DFT results

HISS gives the In$_{4}$N$_{3}$As(11$\bar{2}$0) surface (P3m1) (9.2 Å film) a computed E$_{g}$^dir of 0.413 eV.

SOGGA gives the Cs$_{2}$AgCuBr$_{6}$(100) surface (I4/mmm) (7.4 Å film) a computed E$_{g}$^dir of 0.659 eV.

DFT (PBEsol) gives the Pb$_{4}$SnSSe$_{4}$(11$\bar{2}$0) surface (R3m) (8.5 Å film) a computed E$_{g}$^dir of 0.949 eV.

HISS+SOC predicts that a (10-10) film of BaO (about 8 Å thick, with Pb for the outermost Ba) (remark: doubtful: the step to a band edge, which was taken from another method's bands, may not hold here) has a computed E$_{g}$^dir of 2.762 eV.

Measurements on LiInS2 (Pna21) find a band gap of 3.57 eV (298 K). r2SCAN+D3(BJ)-ATM predicts that LiInS2 (Pna21) has a computed E$_{g}$^dir of 2.798 eV.

HSE06+D3 predicts that a two-dimensional (2D) nanosheet of ZrTiS$_{4}$ (P2/m) (1 layer) has a computed E$_{g}$^dir of 1.304 eV and a hole eff. mass (directional harmonic avg.) of 0.225 m_0.

TASK predicts that SrPb$_{2}$O$_{2}$Cl$_{2}$ (C2/m) has a computed E$_{g}$^dir of 3.936 eV.

HSE06 hybrid DFT predicts that the KNaC$_{2}$(010) surface (Pnma) (5.4 Å film) has a computed E$_{g}$^dir of 4.106 eV.

HSE12s gives the (100) surface of CdAs2 (P21/c) (9.6 Å film) a computed E$_{g}$^dir of 1.164 eV.

HSE06 hybrid DFT gives the Li$_{5}$CuO$_{4}$(100) surface (P$\bar{1}$) (13.2 Å film) a computed E$_{g}$^dir of 2.822 eV.

HSE06 hybrid DFT gives the Ga$_{3}$Al$_{2}$As$_{4}$Sb(010) surface (Cm) (4.1 Å film) a computed E$_{g}$^dir of 2.395 eV.

HSE06 hybrid DFT gives CsNaCd$_{2}$Sb$_{2}$ (P$\bar{3}$m1) a computed E$_{g}$^dir of 0.360 eV.

HSE06 hybrid DFT predicts that the NaCNS(110) surface (Pnma) (9.6 Å film) has a computed E$_{g}$^dir of 4.446 eV.

HSE06 hybrid DFT gives the RbO$_{4}$Br(100) surface (Pnma) (14.1 Å film) a computed E$_{g}$^dir of 5.732 eV.

HSE06+D3 predicts that Pt$_{2}$S$_{3}$Se (C2/m) has a computed E$_{g}$^dir of 1.924 eV.

HSE06 hybrid DFT gives the LiBeN(001) surface (P2$_{1}$/c) (7.1 Å film) a computed E$_{g}$^dir of 2.718 eV.

SCAN+rVV10 gives a two-dimensional (2D) nanosheet of AsP$_{3}$ (Pm) (2 layers) a computed E$_{g}$^dir of 1.421 eV.

HSE06 hybrid DFT predicts that cubic K$_{2}$GeF$_{6}$ has a computed E$_{g}$^dir of 8.732 eV.

N12 gives the Ba$_{4}$SbTe$_{2}$Cl(100) surface (I4/mmm) (3.4 Å film) a computed E$_{g}$^dir of 0.819 eV.

DFT (PBEsol) predicts that Al$_{3}$AsSb$_{2}$ (P6$_{3}$mc) has a computed E$_{g}$^dir of 0.273 eV.

HISS gives Pb$_{3}$Sn$_{3}$SeTe$_{5}$ (P2/m) a computed E$_{g}$^dir of 0.221 eV.

DFT (PBEsol) predicts that the (010) surface of CsZnAs (C2/m) (4.2 Å film) has a computed E$_{g}$^dir of 0.264 eV.

HSE06 hybrid DFT gives NaSO2 (P2/c) a computed E$_{g}$^dir of 3.539 eV.

r2SCAN meta-GGA predicts that the InAsF$_{6}$(11$\bar{2}$0) surface (R$\bar{3}$) (15.2 Å film) has a computed E$_{g}$^dir of 4.121 eV.